Simulation summary

hafnium tantalum nitride (HfTaN₃) (R-3, #148), (01-15) face by DFT-r2SCAN -> surface energy per unit area 1.83 J m-2